Simulation summary

formula & symmetry & functional & width of the energy window containing the central 80% of the filled nickel d-orbital weight [eV] \\
\hline
Mg$_{3}$Ni$_{2}$Sb & Fmm2 & PBE & 1.89 \\
B2 TiNi & - & r²SCAN & 2.46 \\